DFT results

crystal; space group; method; result
YZnGa; Imm2, orthorhombic; DFT-PBEsol; longest Y–X distance (X = first-shell neighbor) 3.567 Å
BeZnSeTe; P2221; PET-OMAD-S (machine-learned potential); total energy with respect to the Pmm2-ordered phase -1.620 meV per atom